Computed values

amorphous HfO2 on amorphous SiO2, Hf atom (bonded to 1 H at 1.97 Å, 5 O at 1.98 to 2.36 Å and 1 Si at 2.79 Å; bonded to the added H; 1.3 Å into the amorphous HfO2 from the interface) at an O vacancy with added H (charge -1; 1.6 Å into the amorphous HfO2 from the interface) in a stack | r2SCAN ΔSCF on HSE06 geometries (remark: atoms' shifts narrowly missed their lab check; one small model of the interface; includes a wider rearrangement of the stack; atoms move off their sites; the frozen core made Hf's shifts 21% too large in test molecules) | Hf 4f BE shift (reference: mean peak position inside the amorphous HfO₂, defect absent) -0.91 eV